Calculations on Nb7Co6 [R-3m, No. 166] (+1% [0001] uniaxial strain, lateral dimensions fixed) with GGA-PBEsol yield a mean distance to the nearest neighbour of 2.527 Å, a shortest distance from Nb to its first shell of neighbours of 2.504 Å and a longest distance from Nb to its first shell of neighbours of 3.127 Å.